* Ta2MoO8 (Cmm2, no. 35): hybrid DFT (HSE06) onset energy of strong light absorption (abs. coeff. 10/μm) 3.721 eV, 589 nm reflectivity 16.72 %, optical constant n at 589 nm 2.383, imaginary part of the refractive index at 589 nm 0.000, optical constant n at 193 nm 2.099, imaginary part of the refractive index at 193 nm 1.197
* Cd3S2Se (P6_3mc, no. 186), under 2 GPa: DFT-PBEsol onset energy of strong light absorption (abs. coeff. 10/μm) 2.665 eV, 589 nm reflectivity 22.11 %, optical constant n at 589 nm 2.740, imaginary part of the refractive index at 589 nm 0.290, optical constant n at 193 nm 2.417, imaginary part of the refractive index at 193 nm 1.927
* InGaN2 (P-3m1, no. 164): TASK onset energy of strong light absorption (abs. coeff. 10/μm) 3.843 eV, 589 nm reflectivity 22.31 %, optical constant n at 589 nm 2.790, imaginary part of the refractive index at 589 nm 0.032, optical constant n at 193 nm 3.171, imaginary part of the refractive index at 193 nm 1.854
* calcite-type GaBO3 (R-3c, no. 167): hybrid DFT (HSE06) onset energy of strong light absorption (abs. coeff. 10/μm) 8.011 eV, 589 nm reflectivity 7.502 %, optical constant n at 589 nm 1.754, imaginary part of the refractive index at 589 nm 0.000, optical constant n at 193 nm 1.994, imaginary part of the refractive index at 193 nm 0.034
* Bi2AlS4I (C2/m, no. 12): DFT-PBEsol onset energy of strong light absorption (abs. coeff. 10/μm) 2.260 eV, 589 nm reflectivity 38.02 %, optical constant n at 589 nm 4.200, imaginary part of the refractive index at 589 nm 0.256, optical constant n at 193 nm 1.617, imaginary part of the refractive index at 193 nm 1.382
* LiMnO4 (Cmcm, no. 63): DFT-PBEsol onset energy of strong light absorption (abs. coeff. 10/μm) 1.881 eV, 589 nm reflectivity 32.24 %, optical constant n at 589 nm 3.428, imaginary part of the refractive index at 589 nm 0.794, optical constant n at 193 nm 1.998, imaginary part of the refractive index at 193 nm 1.824
* CdN4H8Cl2 (C2/m): DFT (r2SCAN) onset energy of strong light absorption (abs. coeff. 10/μm) 5.698 eV, 589 nm reflectivity 7.579 %, optical constant n at 589 nm 1.760, imaginary part of the refractive index at 589 nm 0.000, optical constant n at 193 nm 2.229, imaginary part of the refractive index at 193 nm 0.353
* lakargiite (CaZrO3), under uniaxial strain of -1.6% in the [010] direction: CAM-B3LYP onset energy of strong light absorption (abs. coeff. 10/μm) 9.157 eV, 589 nm reflectivity 8.282 %, optical constant n at 589 nm 1.808, imaginary part of the refractive index at 589 nm 0.000, optical constant n at 193 nm 1.980, imaginary part of the refractive index at 193 nm 0.000 [measured: unstrained CaZrO3 (orthorhombic perovskite, Pnma): refractive index 2.05 (at 589 nm, least principal value)]